First-principles data

N on O's site in monoclinic ZrO2 (P21/c) (on the O site with 3 Zr neighbours at a mean 2.09 Å, net spin 1 μB at charge +4 and 0 μB at charge +3, in a metastable form at charge +3) was studied in DD-r²SCAN (remark: it has rearranged away from the named sites; one charge is never the lowest (negative U); other motions may carry the capture; such barriers missed their lab check, and real ones can be far lower), where its Marcus-theory energy barrier to electron capture, initial charge +4 equals 0.54 eV.